First-principles data

At the PBEsol ΔSCF on r²SCAN geometries level, a vacancy of S next to a vacancy of Zn in zinc-blende ZnS (F-43m) (charge -2, atom: S with 3 Zn at 2.26 Å, 2.2 Å from the defect) (remark: such values missed their lab check, which had only other elements) shows a binding-energy shift of the S 2p photoemission peak from its position in the defect-free material of -1.48 eV.
According to r²SCAN ΔSCF, a N–S defect pair (N_C–S_C) in diamond (C) (charge +1, atom: S with 3 C at 1.67 to 1.68 Å and 1 N at 2.15 Å, part of the defect) (remark: such values missed their lab check, which had only other elements; one k-point can split like atoms by about 0.3 eV) has a S 2p core-level shift with respect to S_C in the +2 charge state of -3.70 eV, an initial-state S 2p binding-energy shift with respect to the S_C defect with charge +2 of -4.01 eV and a S 2p XPS shift due to final-state effects (referenced to sulfur substituting for carbon in the +2 charge state) of 0.31 eV.
According to HSE06 ΔSCF on r²SCAN geometries, a Mg–S defect pair (Mg_Ga–S_O) in β-Ga₂O₃ (C2/m) (charge +3, on the O site with 3 Ga at 1.84 to 1.94 Å and the Ga site with 6 O at 1.94 to 2.07 Å, atom: S with 2 O at 1.60 to 1.61 Å, 1 Ga at 2.37 Å and 1 Mg at 2.50 Å, part of the defect) (remark: such values missed their lab check, which had only other elements) has a S 2p core-level shift with respect to S_O in the 0 charge state of 5.83 eV.
According to r²SCAN ΔSCF, a W–vacancy defect pair (W_Mo–V_S) in 2H-MoS₂ (2H polytype, at the measured lattice, charge 0, atom: S with 1 W at 2.38 Å and 2 Mo at 2.41 to 2.42 Å, 2.4 Å from the defect) (remark: such values missed their lab check, which had only other elements) has a binding-energy shift of the S 2p photoemission peak from its position in the defect-free material of 0.11 eV, an initial-state S 2p binding-energy shift with respect to the pristine crystal of 0.09 eV and a final-state contribution to the S 2p core-level shift relative to the perfect crystal of 0.02 eV.